{"compound": "a-InGaZnO4 at a low density of 5.53 g/cm³", "system": "Ga atom (bonded to 4 O at 1.82 to 1.85 Å), melt-quench model no. 8, without defects", "method": "r2SCAN", "remark": "such values missed their lab check; a learned potential made the glass", "⁷¹Ga NMR quadrupolar coupling parameter C_Q [MHz]": -7.4, "asymmetry parameter of the nuclear quadrupole interaction": 0.68}